Calculated properties

At the PET-OMAD-S (machine-learned potential) level, Al5As3GaN3 (P3m1, No. 156) shows a volume per atom of 16.0 A^3/atom.